Q: What does DFT-r2SCAN give for a neutral Zn vacancy in CoZnSnO4 in Imma (28-atom cell)?
A: The average outward displacement of the defect's nearest neighbors is 0.137 angstrom and the displacement d_max of the most displaced host atom is 0.161 angstrom.